DFT results

crystal; symmetry; case; method; remark; result
HfO2(-111) (monoclinic, clean surface); -; "band of the rock of CH3 bonded to Si (mixed with the antisymmetric Si-C stretch of CH3 bonded to Si; the 2nd highest in wavenumber of 3 such; 2 modes per cell) at the reacting site after the step SiMe3Cl → SiMe3* + Cl*, 1.3 nm² cell"; DFT-PBEsol; "not checked against measurements; the product may have lower forms; rough, from few k-points"; in-plane infrared intensity Ix + Iy per cell 93 km/mol
GeSe2 in non-crystalline form; -; reaction Se-Se + H2S → Se-SH + H-Se of one molecule with one Se-Se bond, at one 2.36 Å bond picked as typical, with the attacked Se bonded to 1 Ge and 1 Se, and the leaving Se to 1 Se and 1 Ge at an angle of 101° to the bond; PBE0-D3(BJ) on r2SCAN+rVV10 geometries; "barely checked against measurements; a learned potential made the glass; other bonds change too; probably about 0.2 eV too low, to judge by coupled cluster on molecules; the highest of 2 saddles; a higher saddle may lie on the way"; "transition-state energy relative to the gas-phase molecule and pristine glass 1.55 eV; barrier height from the molecule's lowest-energy configuration adjacent to the bond 1.93 eV"
ferroelectric o-phase (Pca21) Hf0.5Zr0.5O2 (001) layer between two grounded W (110) contacts; -; 8 cation planes thick, ordered alloy, bcc W strained to fit the film, abrupt single-domain model, polarization counted from cubic fluorite, polarized from bottom to top, with one added H atom between cation planes 5 and 6 from the bottom, one per 79 Å², neutral cell; r2SCAN+rVV10; not checked against measurements; "uncorrected formation energy of the extra H referenced to H2 at 0 K 0.98 eV; defect-to-bottom-electrode electron transfer (Bader, electrode atoms only) 0.10; excess Bader electron count due to the defect, summed over the top electrode's own atoms 0.12; Bader charge of the added H 0.59 e"
an O vacancy with added N near the interface of amorphous Al2O3 on amorphous InGaZnO4; -; 1.4 Å into the amorphous Al2O3 from interface 2; TASK; "one site in one model; shallow levels aren't counted; the passivant doesn't stay bonded at the defect; includes a wider rearrangement of the stack; a more oxidized form may be more stable; a charge that is stable in HSE06 wasn't tried in r2SCAN"; stable charge state at the VBM of amorphous InGaZnO4 5 e
GaN(0001) with three Cl for every four top Ga atoms; -; ligand transfer Cl* + H(Me2amd) → Me2amd* + HCl (Me2amd = N,N'-dimethylacetamidinate), which hands Me2amd to a top Ga atom (originally bonded to 3 N and 2 Cl), 1.05 nm² cell; r2SCAN+rVV10; the polar slab has an unscreened field; "ZPE contribution to the adsorption energy of the unreacted adsorbed state 0 eV; zero-point contribution to the reaction energy with reactants and products both at infinite separation -0.13 eV"
a 5-atom Sb cluster on Ru(0001), with a full layer of H in fcc hollows; -; lowest form found, unreacted with the surface; RPBE; "the same calculation in r2SCAN+rVV10 missed its lab check; includes the adatoms' reaction with the surface's H; a larger cell may hold a lower, longer shape"; "binding energy per atom relative to isolated adatoms (positive = bound) -0.18 eV; adatom detachment energy (one atom, final state an isolated adatom) -0.36 eV"
wurtzite aluminum nitride; -; hydrogen-zinc pair (H_i–Zn_Al), charge -1, spin 1/2, about Cs symmetry, nucleus: Al with 4 N at 1.84 to 1.91 Å, 3.9 Å from the atom with the most spin, mean of 2 alike; r2SCAN on HSE06 geometries; "this charge is never the stable one; the isotropic part lacks core polarization"; "²⁷Al isotropic hyperfine coupling constant 41.2 MHz; ²⁷Al dipolar hyperfine coupling b (A∥ = a_iso + 2b) 3.64 MHz"
interstitially incorporated Ru in amorphous TiSi2O6; -; charge +1, mean over cells' lowest sites; DFT-r2SCAN; "a learned potential made the glass; charge or spin leaves the guest in some cells"; "q_Bader(Ru) 1.17 e; total spin moment M_tot 2 Bohr magnetons"
Mo(110), with half a layer of O in threefold hollows (2×1); -; one impact of a neutral 35 eV Ar atom, incident along the normal, aimed at a point 0.1 Å from the middle of the widest gap between the top atoms, on a line that passes 1.57 Å from Mo 0.1 Å below the top and 1.60 Å from Mo 0.1 Å below the top, slab at 0 K, depths below the host's highest atom, negative above it; r2SCAN molecular dynamics; one trajectory, not a mean; "distance between the projectile and the closest atom at time 36.5 fs 1.79 Å; distance between the projectile and the closest atom at time 51.4 fs 1.77 Å; distance between the projectile and the closest atom at time 74.4 fs 2.45 Å; distance between the projectile and the closest atom at time 104.3 fs 2.75 Å; distance between the projectile and the closest atom at time 132.5 fs 3.03 Å; distance between the projectile and the closest atom at time 159.8 fs 3.64 Å"
oxygen vacancy near the a-La2O3/a-SiO2 interface; -; 3.3 Å into the amorphous SiO2 from interface 1, at a site bonded to 2 Si; DFT-HSE06; "one site in one model; shallow levels aren't counted"; "stable charge state at the VBM of amorphous La2O3 2 e; q at EF = E_CBM of amorphous La2O3 -2 e"
α-aluminum oxide; -; lanthanum-gallium pair (La_Al–Ga_Al), charge +2, spin 1, about C1 symmetry, nucleus: Al with 6 O at 1.78 to 2.24 Å, 6.63 Å from the atom with the most spin; DD-PBE0 on HSE06 geometries; -; "e²qQ/h of ²⁷Al -7.70 MHz; N↑ − N↓ in the atom's Voronoi cell -0.007 electrons"
HfO2/SiO2/Si(110); -; "O atom (bonded to 1 H at 0.98 Å and 2 Si at 1.73 to 1.86 Å; bonded to the added H; 0.8 Å into the amorphous SiO2 from the Si/SiO2 interface at the channel's lower face) at interstitial H (charge +1; 1.5 Å into the amorphous SiO2 from the Si/SiO2 interface at the channel's lower face) in a stack"; PBEsol ΔSCF on HSE06 geometries; "atoms' shifts narrowly missed their lab check; one small model of the interface"; "O 1s BE shift vs. the same atom without the defect 2.91 eV; O 1s chemical shift due to initial-state effects, relative to the same atom in the defect-free system 2.75 eV; core-hole screening contribution to the O 1s shift with respect to the same atom in the absence of the defect 0.16 eV"
Br-doped ZnTe (F-43m, 5.6×10²⁰ cm⁻³, 3.12% of Te sites substituted); -; periodic array of neutral dopants, at the undoped r2SCAN+rVV10 lattice, no spin-orbit coupling; HSE06 on r2SCAN geometries; not checked against measurements; "EF − EC (rigid-band approximation, undoped host at the same electron concentration) 0.616 eV; N(EF) of the undoped host with rigid bands filled to the same electron concentration 3.4e+21 per eV per cm³"
amorphous indium gallium zinc oxide with an atomic ratio of In:Ga:Zn = 4:1:1; -; "In atom (bonded to 5 O; 3.24 Å from the defect) at interstitial H (charge -1; as H on metal; nearest metals Zn at 1.7 Å, In at 1.9 Å, In at 3.1 Å, Zn at 3.2 Å and In at 3.2 Å)"; LAK on r2SCAN geometries; "such values missed their lab check, which had only other elements; a learned potential made the glass; usually not the lowest form at this charge; the sign means little, as η is near 1"; ¹¹⁵In quadrupolar coupling constant C_Q 151 MHz
amorphous InGaZnO4 slab bearing 6.9 OH per square nanometer of surface; -; "band of the bend of OH bonded to two Zn (the lower in wavenumber of 2 such; one mode per cell) at the reacting site after the step O-HfCl3* + H2O → O-HfCl2(OH)* + HCl (earlier: HfCl4 binds at O-H and loses Cl as HCl), 1.2 nm² cell"; r2SCAN+rVV10; "not checked against measurements; one small patch, and a learned potential made the glass; other bonds also changed, which the equation doesn't show; the product may have lower forms; less sure, as it couples to atoms that were held"; IR intensity per cell with the field normal to the surface 0.0 km/mol
the reaction CoH(PF3)4* → CoH(PF3)3* + PF3* on Co/Si-terminated CoSi(100) precovered with 6.4 Cl per nm²; -; 1.56 nm² cell; optB88-vdW//rev-vdW-DF2; "the same calculation in rev-vdW-DF2 missed its lab check on clean surfaces' barriers; the clean surface's value is doubtful"; TS energy shift, covered minus clean surface, gas-referenced 0.94 eV
a free-standing (111) film of 5 cation layers cut from monoclinic (P21/c) Hf0.5Zr0.5O2; -; Hf and Zr in alternate planes, with 3 NH3 taken up on each face per 49 Å² cell; r2SCAN+rVV10; not checked against measurements; "mean cation–O bond length for 4-coordinate O at the surface 2.20 Å; mean Bader charge of 4-coordinate oxygen at the surface -1.35 e"
gas-phase reaction Ta(CH3O)5 + HI → Ta(CH3O)4I + CH3OH; -; -; r2SCAN-D4//ωB97X-D3(BJ); the same calculation in ωB97M-V missed its lab check on transition metals' reaction enthalpies; ΔHr(T = 298 K) -20.5 kJ mol⁻¹
an O vacancy in amorphous In-Si oxide (In:Si = 5:1); -; 23 sampled sites that can trap electrons, Fermi level at the conduction band minimum; HISS; "a learned potential made the glass; not checked against measurements"; "percentage of sites whose stable charge state is +2 70 %; percentage of sites whose stable charge state is 0 30 %"
hexagonal lanthana; -; nitrogen replacing oxygen, net spin 2 μB at charge +3 and 1 μB at charge +2; DD-r2SCAN; one charge is never the lowest (negative U); "E(3+/2+) - E_VBM 2.03 eV; E_CBM - E(3+/2+) 4.00 eV"
CHC on N-precovered Rh(111) (6.0 N/nm²); -; 1.01 nm² cell; r2SCAN+rVV10//rev-vdW-DF2; "the same calculation in rev-vdW-DF2 missed its lab check on clean surfaces; the layer has a lower arrangement that the search missed; the slab's lower magnetic state isn't used"; "ΔE_form (ref. CH4(g) and H2(g)) 3.46 eV; shift in adsorption energy vs. the clean surface (positive if weaker) 0.89 eV"
alpha-quartz silica; -; copper-magnesium pair (Cu_i–Mg_Si), charge +2, spin 3/2, about C1 symmetry, nucleus: Si with 4 O at 1.59 to 1.68 Å, 1.68 Å from the atom with the most spin; r2SCAN on HSE06 geometries; -; N↑ − N↓ in the atom's Voronoi cell -0.016 electrons
amorphous oxide of Ga and Zn in the atomic ratio 5:1; -; Ga atom (bonded to 4 O at 1.80 to 1.89 Å) (the highest in coupling of 3 such), defect-free, quenched sample 7; r2SCAN with semicore states; "such values missed their lab check; a learned potential made the glass"; ⁷¹Ga quadrupole coupling constant (C_Q) 32.0 MHz
hydroxylated MgO(111), with 13.1 bridging OH per nm²; -; reaction O-H* + Ti(NMe2)4 → O-Ti(NMe2)3* + HNMe2 (first ligand exchange), 0.91 nm² cell; r2SCAN+rVV10; "crowded by its periodic images; charges from the smooth valence density"; "QTAIM charge on the reacting H atom at the transition state 0.56 e; QTAIM charge on the reacting Ti atom at the transition state 2.12 e; QTAIM charge on the reacting N atom at the transition state -1.27 e"
amorphous oxide of In and Ga in the atomic ratio 1:2; -; O atom (bonded to 3 In at 2.04 to 2.30 Å), defect-free, quenched sample 6; LAK on r2SCAN geometries; "such values missed their lab check; a learned potential made the glass"; electric quadrupole coupling constant C_Q of the O-17 nucleus 5.35 MHz
encounter complex of W(CO)5 and HBr en route to the oxidative-addition product WHBr(CO)5 in the gas phase; -; singlet; ωB97M-V//ωB97X-D3(BJ); not checked against measurements; H_rel (298 K, separated reactants as zero) -68.1 kJ mol⁻¹
wurtzite ZnO(10-10) face after fluorination to 11.9 F atoms per nm²; -; "Cl atom (in Cl2HSi; bonded to Si; Cl-Si 2.07 Å) of reacted SiHCl3 (split into Cl2HSi (on O) and Cl (on Zn)), coverage 0.75 per nm²"; PBEsol ΔSCF on r2SCAN+rVV10 geometries; "not checked against measurements; the surface is metastable, as it has a lower form; other products may be lower"; Cl 2p3/2 binding energy shift relative to Cl bonded to Si in gas-phase SiHCl3 0.19 eV
zinc-blende GaAs; F-43m; interstitial W, net spin 1 μB at charge +1 and 0 μB at charge 0; HISS; this method missed its lab check; "E(+/0) - E_VBM 1.17 eV; E_CBM - E(+/0) 0.55 eV"
a CuInP2S6-type monolayer of CuBiP2Se6; -; in a form with the mobile ion in the middle plane, moved towards the phosphorus, on the polar form's lattice; DFT-r2SCAN; not checked against measurements; relative energy with respect to the polar structure 129.29 meV per 10-atom cell
Ge(100)(2×1) with two H atoms per dimer (one on each Ge); -; "etch step (*Ge)2GeH2 + H(g) → (*Ge)GeH3 + *Ge• (H• breaking the Ge-Ge back bond; once the site has reacted with 1 H2), 1.28 nm² cell"; RPBE//r2SCAN+rVV10; not checked against measurements; E(product) − E(separated reactants) -1.05 eV
adsorbate-free Cu (100) facet; -; "surface Cu atom (bonded to 8 Cu, and to N of the adsorbate; 0.2 Å above the adsorbate-free surface's top heavy atom; one of 3 alike) beside the adsorbed product of the step Ti(NMe2)4 → Ti(NMe2)3* + NMe2*, coverage 0.99 per nm²"; r2SCAN ΔSCF on r2SCAN+rVV10 geometries; "its lab check passed, but had no case like this; the product may have lower forms"; "Cu 2p3/2 core-level binding energy (CLBE, Fermi-level reference, aligned to one measured peak) 932.37 eV; binding energy offset of the copper 2p3/2 photoemission peak from the substrate's own peak -0.43 eV; ΔBE_initial(Cu 2p3/2) vs. substrate peak -0.38 eV; Cu 2p3/2 core-level shift from the substrate line (final-state part only) -0.05 eV"
Al1 N1 Ti2; P63/mmc; vacancy-assisted niobium migration, on Al's site, paired with a vacancy of Al; RPBE on r2SCAN geometries; the same calculation in r2SCAN missed its lab check; Ea for diffusion at constant cv 0.83 eV